Calculated properties

- gas-phase reaction BMe2(StBu) → BMe2(SH) + Me2C=CH2: ωB97M(2)//PBE0-D3(BJ) (remark: not checked against measurements) enthalpy of activation at 298 K (one step) 252.8 kJ mol⁻¹
- polar orthorhombic (Pca21) ZrO2 with Y on 3.12% of the cation sites and F on 1.56% of the anion sites, stress-free, one quasi-random Zr31YO63F cell, uniform polarization reversal with the polar and spacer layers swapping roles: r2SCAN+rVV10 (remark: not checked against measurements) ferroelectric switching barrier 48.4 meV per formula unit, ΔE between final and initial polarization states, E_final − E_initial, with dopants kept on their original sites 15.9 meV per formula unit, half of the polarisation reversal 2P_s along the c-axis 52.2 μC/cm²